We ran MACE-MPA-0 (machine-learned potential) on monoclinic Y₂Lu₂S₃O₃ (C2, No. 5) (remark: doubtful: the cell and its end members may not have kept one structure) and found that its mixing enthalpy with respect to R32 YLuO₃ and R32 YLuS₃ is 152.7 meV/atom.